Task: estimate the RPBE on r2SCAN geometries result for interstitial Re diffusion in niobium disilicide in P6₂22, hexagonal (remark: not checked against measurements).
Answer: migration barrier (in all three dimensions) 1.38 eV and solution energy at the highest saddle (against bulk Re) 5.13 eV

Task: estimate the RPBE on r2SCAN geometries result for Ta migration by the vacancy mechanism in Mo3Si in Pm-3n (on Mo's site, paired with a vacancy of Mo) (remark: not checked against measurements; an upper bound; activation energies built on it missed their lab check).
Answer: migration barrier (along [100]) 3.17 eV, upper bound on the migration barrier (in all three dimensions) 3.43 eV and top of the highest hop in which the guest moves (above the lowest guest-vacancy pair) 0.85 eV

Task: estimate the RPBE result for diffusion of the pair of substitutional P and a vacancy on Ni sites along the (110) twin boundary in MnP-type NiSi (remark: not checked against measurements; a path might leave an antisite behind).
Answer: migration barrier (along [001]) 1.78 eV and migration barrier (along [1-10]) 1.78 eV

Q: What does RPBE on r2SCAN geometries give for interstitial W diffusion in ditantalum nitride in P3̄1m, trigonal (remark: not checked against measurements)?
A: The migration barrier (within the (001) plane) is 1.95 eV and the migration barrier (in all three dimensions) is 2.16 eV.

Q: What does RPBE give for diffusion of the interstitial H along the Σ5 (310)[001] symmetric tilt grain boundary in fluorite NiSi2 (remark: not checked against measurements)?
A: The migration barrier (along [001]) is 0.59 eV, the migration barrier (along [1-30]) is 0.61 eV, the migration barrier in the easiest direction minus the bulk's is 0.41 eV and the migration barrier in the easiest direction minus the bulk's, plus the segregation energy is -0.67 eV.

Task: estimate the PBEsol result for diffusion of the Al vacancy along the coincidence interface of Al-terminated θ-CuAl2(001) with Ta-terminated WC-type TaN(0001) (3:15 heterointerface supercell, azimuthal angle 15°, misfit strain of 0.1% and -3.7% accommodated in TaN) (remark: the same calculation in r2SCAN missed its lab check; an idealized interface).
Answer: migration barrier (along [010]) 1.03 eV, migration barrier (along [-100]) 1.03 eV, migration barrier in the easiest direction minus the bulk's 0.51 eV and migration barrier in the easiest direction minus the bulk's, plus the segregation energy -0.41 eV

Q: What does r2SCAN give for K migration by the vacancy mechanism in HfN in Fm-3m (on Hf's site, paired with a vacancy of Hf) (remark: not checked against measurements; activation energies built on it missed their lab check)?
A: The migration barrier (in all three dimensions) is 4.45 eV and the top of the highest hop in which the guest moves (above the lowest guest-vacancy pair) is 2.87 eV.

Q: What does optB86b-vdW on r2SCAN geometries give for interstitial Pd diffusion in zirconium in P6₃/mmc, hexagonal (remark: not checked against measurements; activation energies built on it missed their lab check)?
A: The migration barrier (in all three dimensions) is 0.16 eV.

Q: What does r2SCAN give for substitutional Zn–V_Ni pair diffusion along the Σ3 (112)[11̄0] symmetric tilt grain boundary in CsCl-type NiAl (remark: not checked against measurements; a path might leave an antisite behind; a lower path may exist)?
A: The migration barrier (along [1-10]) is 2.41 eV, the migration barrier (along [11-1]) is 3.07 eV, the migration barrier in the easiest direction minus the bulk's is -0.42 eV and the migration barrier in the easiest direction minus the bulk's, plus the segregation energy is -0.85 eV.

Task: estimate the r2SCAN result for Rh diffusing by the vacancy mechanism in titanium disilicide in Cmcm, orthorhombic (Ti-site substitution plus Ti vacancy, a < c < b cell convention) (remark: not checked against measurements; activation energies built on it missed their lab check).
Answer: migration barrier (along [100]) 4.18 eV, upper bound on the migration barrier (within the (010) plane) 4.68 eV, upper bound on the migration barrier (in all three dimensions) 6.23 eV and top of the highest hop in which the guest moves (above the lowest guest-vacancy pair) 4.18 eV

Q: What does optB86b-vdW on r2SCAN geometries give for Cd migration by the vacancy mechanism in Cu in Fm-3m (on Cu's site, paired with a vacancy of Cu) (remark: not checked against measurements)?
A: The migration barrier (in all three dimensions) is 0.74 eV, the top of the highest hop in which the guest moves (above the lowest guest-vacancy pair) is 0.39 eV and the solute-vacancy binding energy (positive if they attract) is 0.24 eV.

Q: What does RPBE on r2SCAN geometries give for Bi diffusing by the vacancy mechanism in rhodium aluminide in Pm3̄m, cubic (substitutional on the Rh site, paired with V_Rh) (remark: not checked against measurements; an upper bound; activation energies built on it missed their lab check)?
A: The migration barrier (in all three dimensions) is 3.01 eV and the top of the highest hop in which the guest moves (above the lowest guest-vacancy pair) is 1.46 eV.

Q: What does RPBE give for the W atom adsorbed on the Si/W-terminated C11b-WSi₂(103) surface (ideal truncation of the bulk crystal) (remark: the same calculation in r2SCAN missed its lab check on pure metals' adatoms; its lowest form is W on Si's site plus Si adatom; a lower path may exist; may not be converged with the cell's size; this ideal face wouldn't be stable in equilibrium)?
A: The migration barrier (across [010]) is 1.59 eV, the activation energy of diffusion, formation plus migration (across [010], stoichiometric crystal at 300 °C) is 3.16 eV and the saddle-point energy relative to the unreconstructed defect (across [010]) is 1.26 eV.

Task: estimate the r2SCAN result for interstitial Mg diffusion in tantalum nitride in P6̄m2, hexagonal (remark: not checked against measurements).
Answer: migration barrier (within the (001) plane) 3.10 eV, upper bound on the migration barrier (in all three dimensions) 4.69 eV and solution energy at the highest saddle (against bulk Mg) 13.23 eV

Task: estimate the optB86b-vdW on r2SCAN geometries result for Sb migration by the interstitial mechanism in ZrC in Fm-3m (remark: not checked against measurements).
Answer: migration barrier (in all three dimensions) 4.53 eV, solution energy at the highest saddle (against bulk Sb) 12.76 eV, energy of the true interstitial above the lowest form, where it takes a host atom's site 3.13 eV and migration barrier as a true interstitial, never resting on a host atom's site 1.40 eV

Q: What does r2SCAN give for Au diffusing by the vacancy mechanism in Ti₂AlN (titanium aluminum nitride) in P6₃/mmc, hexagonal (substitutional on the Al site, paired with V_Al) (remark: not checked against measurements; activation energies built on it missed their lab check)?
A: The migration barrier (within the (001) plane) is 0.84 eV and the top of the highest hop in which the guest moves (above the lowest guest-vacancy pair) is 0.70 eV.